Calculated properties

Y3CO in C2/m, spin-orbit: if heavy by isotropic Eliashberg theory in r2SCAN -> isotropic Eliashberg Tc (r2SCAN, SOC-corrected where applicable) 0.3 K
O6 Sb1 Ti1 Y1 in Pna21 by HSE -> theoretical minimum vertical gap between the valence and conduction bands 4.51 eV
Al9 Co3 Nd2 in Cmcm by r²SCAN -> theoretical density 5.21 g/cc, signed distance to the hull of all other phases (positive above) 24 meV/atom, D(EF) 0.45 per eV per atom
MgAl2Te4 in R-3m, temperature: 300 by r2SCAN+rVV10 -> r2SCAN Boltzmann-transport lattice thermal conductivity κl along the best-conducting direction at 300 K 9.01 W m⁻¹ K⁻¹, average LTC at 300 K excluding isotope scattering, from r2SCAN Boltzmann transport calculations 6.80 W m⁻¹ K⁻¹, four-phonon scattering fraction for heat-carrying modes at 300 K from the Boltzmann transport equation with r2SCAN 12.0 %, phonon mean-free-path at a normalised accumulated thermal conductivity of 0.5 at 300 K (Peierls–Boltzmann equation, r²SCAN) 39.5 nm, κph,a (300 K, r2SCAN BTE) 9.01 W m⁻¹ K⁻¹, BTE-calculated b-direction phonon thermal conductivity κph at 300 K in r2SCAN 9.01 W m⁻¹ K⁻¹